Simulation summary

Calculations on an O atom (bonded to 2 In and 1 Zn at 1.86 to 2.09 Å) in amorphous In-Ga-Zn-O (In:Ga:Zn = 2:1:2) (defect-free, melt-quenched sample 1) with LAK on r2SCAN geometries (remark: such values missed their lab check; a learned potential made the glass) yield a ¹⁷O quadrupole coupling C_Q (eQV_zz/h) of 3.84 MHz.
Calculations on polar orthorhombic (Pca21) Hf0.5Zr0.5O2 with Ti on 18.8% of the cation sites (stress-free, one quasi-random Hf13Zr13Ti6O64 cell, uniform polarization reversal with the polar and spacer layers swapping roles) with r2SCAN+rVV10 (remark: not checked against measurements) yield a barrier height for polarization switching of 37.3 meV per formula unit, an E$_{reversed}$ − E$_{initial}$ (dopants fixed in place) of -7.5 meV per formula unit and a spontaneous polarization P$_s$ (half the switched charge along c) of 47.1 μC/cm2.
With transition-state theory on optB88-vdW//r2SCAN+rVV10, we obtain for the reaction O-H* + Mo(PhEt)2 → O-Mo(PhEt)(PhEt·H)* (Mo(PhEt)2 = bis(ethylbenzene)molybdenum) at a full inhibitor layer of butylphosphonic acid (bound by BuPO3H2 + OH* → PC4H10O3* + H2O; 5.4 per nm²) on non-crystalline Al$_2$O$_3$ with 7.2 surface OH groups per square nanometer (in-plane cell area 1.11 nm², pressure of the gas 10 Pa) (remark: not checked against measurements; a surface atom is drawn up, over an unknown barrier; crowded by its periodic images; from a constrained structure, not a true saddle; one patch of a glass that a learned potential made; the final products' energy is unknown; the reference layer relaxed to a lower form; the slab has a lower form; with estimated vibrations) a log10 of the site-normalized net reaction rate in s⁻¹ at 150 °C, with competing channels neglected of -189.6, a log10 of the site-normalized net reaction rate in s⁻¹ at 250 °C, with competing channels neglected of -153.8 and a log10 of the site-normalized net reaction rate in s⁻¹ at 350 °C, with competing channels neglected of -129.5.
With r2SCAN with HSE06 band edges, we obtain for a Be substitutional on B in cubic BP (remark: this method missed its lab check) a highest stable charge q of 0.00 e and a minimum stable charge state of -1 e.
With ωB97M-V//ωB97X-D3(BJ), we obtain for loss of F⁻ from gaseous SnF$_2$Br$_2$⁻ to give SnFBr$_2$ (remark: not checked against measurements) a fragmentation energy at 0 K of 3.86 eV.
With LAK + defect scattering theory, we obtain for interstitial Cl in Mo [Im-3m] a Δρ$_0$/c in the dilute limit of 13.9 μΩ cm per at.%.
With r2SCAN+rVV10, we obtain for polar o-HfO$_2$ co-doped on the cation sublattice with Al (6.25%) and V (6.25%) (zero pressure, one Hf$_{28}$Al$_2$V$_2$O$_{64}$ SQS) an effective number of nearest neighbors of Al of 5.6, a mean bond length of aluminum atoms of 1.941 Å, an effective number of nearest neighbors of Hf of 6.3, a mean bond length of hafnium atoms of 2.111 Å, an effective number of nearest neighbors of V of 5.0 and a mean bond length of vanadium atoms of 1.846 Å.
Calculations on interstitial Au in β-Si$_3$N$_4$ [#176] with hybrid DFT (HSE06) (remark: a lower state may be missing; a charge may not be stable; this method missed its lab check on levels) yield an E$_{ZPL}$ (hole capture, initial charge 0) of 3.30 eV, a relaxation energy for hole capture in charge state 0 of 0.88 eV, an average phonon energy for hole capture in charge state 0 of 73 meV, a lower-bound Huang-Rhys factor for capture of a hole by the defect with charge 0 of 12.1, a classical barrier for nonradiative hole capture in charge state 0 of 1.66 eV and a free-to-bound emission peak (radiative hole capture, initial q = 0) of 2.42 eV.
Calculations on a Ga atom (neighbours O at 1.80, 1.87 and 1.87 Å; nearest metal In at 3.04 Å; 1.69 Å from the defect) with the most spin in its sphere at an O vacancy (charge +1; the missing O was bonded to 1 In and 2 Ga; nearest metals Ga at 1.7 Å, In at 2.1 Å, Ga at 2.4 Å, Ga at 2.7 Å and Ga at 3.5 Å) in amorphous In-Ga oxide (In:Ga = 3:1) with LAK on r2SCAN geometries (remark: not checked against measurements; a learned potential made the glass; the isotropic part lacks core polarization; this form is never the stable one in HSE06) yield a ⁶⁹Ga Fermi-contact hyperfine constant of 1260 MHz, a smallest-magnitude principal value of the ⁶⁹Ga hyperfine tensor of 1195 MHz, a ⁶⁹Ga hyperfine principal value (intermediate in magnitude) of 1198 MHz and a largest-magnitude principal value of the ⁶⁹Ga hyperfine tensor of 1386 MHz.
With DFT (r2SCAN), we obtain for an O atom (bonded to 3 In and 1 Ga; 3.19 Å from the defect) at an O vacancy (charge 0; the missing O was bonded to 1 In and 3 Ga; nearest metals In at 1.5 Å, Ga at 1.6 Å, Ga at 2.7 Å, Ga at 2.7 Å and Ga at 3.1 Å) in amorphous In-Ga-O with In:Ga = 1:1 (remark: such values missed their lab check; a learned potential made the glass; includes a lasting rearrangement of the glass) a ¹⁷O quadrupole coupling C_Q (eQV_zz/h) of 3.55 MHz and an electric-field-gradient (EFG) asymmetry η of 0.54.
Calculations on an In atom (bonded to 5 O at 2.06 to 2.18 Å) in amorphous In-Ga-Zn oxide (In:Ga:Zn = 2:2:1) (defect-free, quenched sample 1) with LAK on r2SCAN geometries (remark: such values missed their lab check, which had only other elements; a learned potential made the glass) yield a C_Q(¹¹⁵In) of 158 MHz.
Calculations on an O atom (neighbours Ga at 1.83 Å (which has 4 O), Zn at 1.95 Å (4 O), In at 2.06 Å (5 O); 2.53 Å from the defect) at an O vacancy (charge 0; the missing O was bonded to 1 In and 2 Zn; nearest metals Zn at 1.9 Å, In at 1.9 Å, Zn at 2.3 Å, Ga at 2.8 Å and Ga at 3.0 Å) in amorphous InGaZnO4 with r2SCAN with half a core hole (remark: such values missed their lab check; a learned potential made the glass) yield an O K-edge absorption onset shift relative to the same atom without the defect of -0.15 eV and a shift of the intensity-weighted mean energy of the O K-edge absorption vs. the same atom with the defect absent of -0.16 eV.
With DD-PBE0 on HSE06 geometries, we obtain for a defect pair of the Si vacancy and a C substitutional on Si in zinc-blende SiGe (an ordered alloy, charge -1, spin 1/2, about Cs symmetry, nucleus: Si with 4 Ge at 2.39 to 2.50 Å, 4.29 Å from the atom with the most spin, mean of 2 alike) (remark: the ground state is unsure; may be spin-contaminated; rough, as it's sensitive to the k-mesh; the isotropic part lacks core polarization) a ²⁹Si isotropic hyperfine coupling constant of 0.22 MHz and an anisotropic part b of the silicon-29 hyperfine interaction (where A∥ = a + 2b) of 0.61 MHz.
With r2SCAN-D4//ωB97X-D3(BJ), we obtain for dissociative ionization of gaseous RuH(PF$_3$)$_2$ to RuH(PF$_3$)⁺ + PF$_3$ + 2e⁻ by electron impact (remark: not checked against measurements) a minimum energy thermochemically required for the reaction at 0 K of 9.70 eV.
Calculations on electron-impact cracking of FeF$_3$ gas to FeF$_2$⁺ + F + 2e⁻ with CCSD(T)//ωB97X-D3(BJ) (remark: not checked against measurements) yield a minimum energy thermochemically required for the reaction at 0 K of 14.47 eV.
With transition-state theory with Eckart tunneling on ωB97M-V//ωB97X-D3(BJ), we obtain for the gas-phase silylation Cu(iPr-amd) + Si2H6 → Cu(SiH3) + SiH3N(C(CH3)(NCH(CH3)2))(CH(CH3)2) (iPr-amd: N,N'-diisopropylacetamidinate) (remark: not checked against measurements; overstated, as the saddle lies below the reactants) a log10(k$_∞$/cm³ molecule⁻¹ s⁻¹) at 100 °C of -10.7, a log10(k$_∞$/cm³ molecule⁻¹ s⁻¹) at 200 °C of -11.7, a log10(k$_∞$/cm³ molecule⁻¹ s⁻¹) at 300 °C of -12.4 and a log10(k$_∞$/cm³ molecule⁻¹ s⁻¹) at 400 °C of -12.8.
With DFT-PBEsol, we obtain for perovskite BaTiO3 ((110) film at +2% biaxial strain, space group Cm) (remark: not checked against measurements) a deformation energy vs. the unstressed lattice of 37.8 meV per formula unit and a ⟨σ$_∥$⟩ (tension positive) of 4.6 GPa.
Calculations on the reaction SiBr2Cl* → SiBrCl* + Br* on Si-terminated ZrSi2(021) (axes c < a < b) with harmonic transition-state theory on RPBE//rev-vdW-DF2 yield a log10(k$_1$/s⁻¹), forward step, T = 200 °C of 9.6, a log10(k$_1$/s⁻¹), forward step, T = 300 °C of 10.1, a log10(k$_1$/s⁻¹), forward step, T = 400 °C of 10.4 and a log10 of the reverse reaction rate per site in s⁻¹ at unit coverages and 300 °C of 3.1.
With a collision-limit estimate on r2SCAN-D4//PBE0-D3(BJ), we obtain for the gas-phase reaction ZnHEt → ZnH + Et (remark: not checked against measurements) a log10 of the upper limit to the high-pressure-limit rate constant (s⁻¹) at 200 °C of -10.1, a log10 of the upper limit to the high-pressure-limit rate constant (s⁻¹) at 300 °C of -5.2 and a log10 of the upper limit to the high-pressure-limit rate constant (s⁻¹) at 400 °C of -1.7.
Calculations on the reaction H2O(g) → OH* + H* (dissociative adsorption) at the two atoms of one dimer (bare Si and bare Si) on otherwise H-saturated Si(001)(2×1) (surface supercell of 2.36 nm²) with RPBE//r2SCAN+rVV10 (remark: r2SCAN+rVV10 missed its lab check on barriers) yield an E$_a$ (relative to the adsorbed state) of 0.26 eV, a TS energy vs. separated reactants of -0.09 eV and a reverse activation energy of 2.13 eV.
Calculations on Ru-for-Hf substitution in amorphous Hf$_{41}$Si$_{11}$N$_{48}$ (sample mean, one value per site) with DFT (r2SCAN) (remark: not checked against measurements; a learned potential made the glass) yield an E$_f$ of the substitutional defect relative to bulk Ru and bulk Hf of 3.50 eV.
Calculations on the reaction NH2* + H* → NH3(g) (recombinative desorption) at two neighbouring top atoms (Ga-NH2 and Ga-H) on otherwise H-covered GaN(0001), strained by +1.5% in its plane (H on three top atoms in four, 1.08 nm² cell) with r2SCAN+rVV10 yield a zero-point correction to the activation barrier of -0.05 eV and a ΔE$_{ZPE}$ of the reaction, with the products at infinite separation of 0.01 eV.
Calculations on a surface O atom (bonded to H and Si, and to B of the adsorbate; donating an H bond to O; 0.2 Å below the adsorbate-free surface's top heavy atom) beside intact adsorbed BF3 on non-crystalline SiO$_2$ carrying 4.1 OH per nm² of surface (adsorbate coverage of 0.69 per nm²) with HSE06 ΔSCF on r2SCAN+rVV10 geometries (remark: its lab check passed, but had no case like this; one small patch, and a learned potential made the glass; the surface is metastable, as it has a lower form; at best metastable, as a reacted form is lower) yield an O 1s core-level binding energy (CLBE, from the surface's pre-adsorption vacuum level, aligned to one measured peak) of 539.84 eV and an O 1s relative binding energy (substrate line set to zero) of 1.67 eV.
With HSE06 on r2SCAN geometries, we obtain for a Zn atom (bonded to 4 O; to 6 O without the defect; 3.15 Å from the defect) at interstitial H (charge -1; as a hydroxyl; nearest metals In at 2.5 Å, Zn at 2.7 Å, In at 2.8 Å, In at 2.8 Å and In at 3.1 Å) in amorphous In-Ga-Zn oxide (In:Ga:Zn = 2:1:3) (remark: such values missed their lab check; a learned potential made the glass; it may ionize in a larger cell; metals trap two of the electrons, and in HSE06 such forms are almost never as stable as charge +1; includes a lasting rearrangement of the glass) a QCC C_Q for Zn-67 of -17.9 MHz.
With rev-vdW-DF2, we obtain for Br substituting for one Al atom at a depth of 4.7 Å in Al(111) a vertical position of Br above the clean surface's outermost atoms of -4.51 Å, an off-site relaxation distance of bromine of 0.19 Å, a minimum Br–Al interatomic distance of 2.93 Å, a q$_{Bader}$(Br) of -0.94 e and a max. host atom displacement of 0.26 Å.
With DFT (r2SCAN), we obtain for an extra Ru atom in amorphous SiO2 with one OH group to six Si (charge +3, Fermi level at mid-gap, mean over cells' lowest sites) (remark: not checked against measurements; the glass is a bond-switching model) a solution energy relative to bulk Ru of 9.24 eV and a solution energy relative to a free Ru atom of 2.97 eV.
Calculations on a surface W atom (bonded to H and 10 W; level with the adsorbate-free surface's top heavy atom; one of 2 alike) beside intact adsorbed HfCp(NMe2)3 on pristine W(110) (adsorbate coverage of 0.88 per nm²) with r2SCAN on r2SCAN+rVV10 geometries yield a ground-state Bader charge of W of -0.01 e and a Bader charge on core-ionised W, counting the hole's positive charge of -0.58 e.
With TASK on r2SCAN geometries, we obtain for Nb-doped InGaZnO$_4$ (R3m, 11.1% of In sites substituted, 1.4×10²¹ cm⁻³) (layered Ga/Zn ordering, periodically repeated neutral impurities of C$_s$ symmetry, r2SCAN lattice of the pure host crystal, spin-orbit coupling not included) (remark: not checked against measurements; another form is close in energy, and other methods may prefer it; dopant states pin the Fermi level, so the carrier count is an estimate) an ε$_F$ − ε$_c$ of 0.974 eV.
Calculations on one impact of a neutral 5 eV Cl atom on clean m-HfO$_2$($\bar{1}$11) (incident along the normal, aimed at a point 0.1 Å from the highest Hf atom, on a line that passes 1.69 Å from O at the top and 0.10 Å from Hf 0.9 Å below the top, slab at 0 K, at the moment of the greatest force on the projectile) with r2SCAN+rVV10 on r2SCAN geometries (remark: not checked against measurements; one trajectory, not a mean) yield a system potential energy measured from that of the unperturbed target and the free projectile of 3.82 eV.
Calculations on a free-standing 4 nm thick (111) film of Ir [Fm-3m] (18 atomic layers) with PBEsol + non-self-consistent spin-orbit coupling on rescaled r2SCAN geometries (remark: a lower magnetic state may have been missed) yield a N(E$_F$) of 1.00 states/(eV atom).
With r2SCAN on r2SCAN+rVV10 geometries, we obtain for a free-standing (101) slab of polar orthorhombic (Pca21) ZrO$_2$ with 8 cation layers (polar c axis, 2 O replaced with F (2 F per O) on each face of a 37 Å² surface cell) (remark: not checked against measurements; it may have no barrier to the lower form; only metastable) a vacuum level step across the film (positive-polarization side minus negative-polarization side) of -2.47 eV.
Calculations on SiClI$_3$* → SiI$_3$* + Cl* on the Si-terminated tetragonal WSi$_2$(112) surface with optB88-vdW//rev-vdW-DF2 (remark: not checked against measurements; an adsorbate has partly split) yield a ΔE$_r$ (each adsorbed species calculated separately) of -1.23 eV.